Computed values

HSE06 with spin-orbit coupling where it matters, over all directions gives pyrochlore Sm<sub>2</sub>Ti<sub>2</sub>O<sub>7</sub> (remark: without spin-orbit coupling) an average electron effective mass of 1.12 m₀. HSE gives InTe<sub>3</sub> (P1) a calculated band gap of 1.11 eV.